LiPdH in P4/mmm, No. 123; r²SCAN; mass per unit volume 6.27 g/cm^3; formation energy ΔE_cp relative to the most competing phases 17 meV/atom; E_coh per atom 3.07 eV atom⁻¹; N(E_F) 0.14 per eV per atom
Sn4AsSe3 in Pm-3m, No. 221; r²SCAN+rVV10; mass per unit volume 6.33 g/cm^3; formation energy ΔE_cp relative to the most competing phases 59 meV/atom; E_coh per atom 3.43 eV atom⁻¹; N(E_F) 0.38 per eV per atom
Cr4Al3B4 in Immm, No. 71; r²SCAN; mass per unit volume 5.12 g/cm^3; formation energy ΔE_cp relative to the most competing phases -4 meV/atom; E_coh per atom 4.86 eV atom⁻¹; N(E_F) 0.21 per eV per atom
SbSF in P21/c, No. 14; r²SCAN+rVV10; mass per unit volume 4.66 g/cm^3; formation energy ΔE_cp relative to the most competing phases 31 meV/atom; E_coh per atom 3.52 eV atom⁻¹
Sc2Si4O11 in C2/c, No. 15; r²SCAN; mass per unit volume 3.23 g/cm^3; formation energy ΔE_cp relative to the most competing phases 32 meV/atom; E_coh per atom 6.67 eV atom⁻¹
ordered RbGa0.5Al0.5Sn2 in P21, No. 4; r²SCAN; mass per unit volume 5.03 g/cm^3; formation energy ΔE_cp relative to the most competing phases 69 meV/atom; E_coh per atom 2.79 eV atom⁻¹
LaY3Rh3PtSbTe3 in R3m, No. 160; r²SCAN+rVV10; mass per unit volume 8.28 g/cm^3; formation energy ΔE_cp relative to the most competing phases 57 meV/atom; E_coh per atom 5.50 eV atom⁻¹
Hf2Ta2O9 in P2/m, No. 10; r²SCAN; mass per unit volume 7.91 g/cm^3; formation energy ΔE_cp relative to the most competing phases 24 meV/atom; E_coh per atom 7.56 eV atom⁻¹
Ti3Zn4Al5 in Pmmm, No. 47; GGA-PBEsol; mass per unit volume 5.06 g/cm^3; formation energy ΔE_cp relative to the most competing phases 1 meV/atom; N(E_F) 0.35 per eV per atom
ZrMnCo2As2 in I-42d, No. 122; r²SCAN; mass per unit volume 7.38 g/cm^3; formation energy ΔE_cp relative to the most competing phases 93 meV/atom; E_coh per atom 4.54 eV atom⁻¹; N(E_F) 0.41 per eV per atom
NdLuF6 in Pmc21, No. 26; r²SCAN; mass per unit volume 7.18 g/cm^3; formation energy ΔE_cp relative to the most competing phases 17 meV/atom
CoTa9O24 in P1, No. 1; r²SCAN+rVV10; mass per unit volume 8.80 g/cm^3; formation energy ΔE_cp relative to the most competing phases 29 meV/atom; E_coh per atom 7.34 eV atom⁻¹